The point defect Ti_Ga in β-Ga2O3 (space group C2/m, no. 12) (octahedral Ga site, charge +1) was studied in DFT (PBEsol), where its Ti–O distance to the 2 nearest O neighbors equals 1.88 Å, its harmonic titanium–oxygen stretch constant for the 2 closest oxygen atoms equals 10.2 eV/Å², its Ti–O distance (3rd nearest O atom) equals 1.92 Å, its Ti–O stretching force constant for the 3rd nearest O atom equals 7.1 eV/Å², its Ti–O distance (4th nearest O atom) equals 2.02 Å and its spring constant along the line from titanium to the 4th closest oxygen atom equals 3.6 eV/Å².

The point defect Ti_In in ZnInGaO4 (space group R3m, no. 160) (ordered model, charge +1) was studied in HSE06 hybrid DFT (remark: its small supercell probably lowers the symmetry), where its Ti–O distance to the 3 nearest O neighbors equals 1.96 Å, its harmonic titanium–oxygen stretch constant for the 3 closest oxygen atoms equals 3.7 eV/Å², its interatomic distance r between Ti and its 4th–5th closest O atoms equals 2.06 Å, its bond-stretching force constant k between Ti and its 4th through 5th closest O atoms equals 0.4 eV/Å², its Ti–O distance (6th nearest O atom) equals 2.08 Å and its spring constant along the line from titanium to the 6th closest oxygen atom equals -0.1 eV/Å².